Simulation summary

Within r2SCAN meta-GGA, the point defect Ar_i in zinc-blende carborundum is found to have a shortest Ar–C bond length, q = +2 of 1.76 angstrom, a shortest Ar–C bond length, q = +1 of 1.76 angstrom and a shortest Ar–C bond length, q = 0 of 1.77 angstrom.